Computed values

compound  system  theory  remark  result
vacancy-compensated Eu-doped Pca2₁ HfO2, Eu on 18.8% of cation sites and vacancies on 4.69% of O sites  cell and ions relaxed to zero stress, single Hf26Eu6O61 SQS cell, single-domain state, 1 along the long axis, 3 along P measured from the fluorite phase  LDA  not checked against measurements; the polar phase is strongly distorted; a more distorted form of the stress-free polar phase is lower  stiffness coefficient C11 351 GPa; stiffness coefficient C22 378 GPa; stiffness coefficient C33 365 GPa; stiffness coefficient C23 132 GPa; stiffness coefficient C13 120 GPa; stiffness coefficient C12 147 GPa
wurtzite Al0.67Sc0.33N with substitutional Hf (8.33% of cations) and substitutional C (8.33% of anions)  σ = 0, monodomain, single SQS configuration, Al28Sc16Hf4C4N44  PBEsol  not checked against measurements  stiffness coefficient C11 283 GPa; stiffness coefficient C12 159 GPa; stiffness coefficient C13 133 GPa; stiffness coefficient C33 157 GPa; stiffness coefficient C44 106 GPa
wurtzite-type GaN with strontium substituted on 8.33% and hafnium on 8.33% of the cation sites  σ = 0, monodomain, single SQS configuration, Ga40Sr4Hf4N48  HSE06  not checked against measurements  stiffness coefficient C11 291 GPa; stiffness coefficient C12 127 GPa; stiffness coefficient C13 103 GPa; stiffness coefficient C33 296 GPa; stiffness coefficient C44 80 GPa
Cd-doped wurtzite ZnS with Cd on 8.33% of cation sites  σ = 0, monodomain, single SQS configuration, Zn44Cd4S48  r2SCAN  not checked against measurements  stiffness coefficient C11 122 GPa; stiffness coefficient C12 58 GPa; stiffness coefficient C13 45 GPa; stiffness coefficient C33 144 GPa; stiffness coefficient C44 28 GPa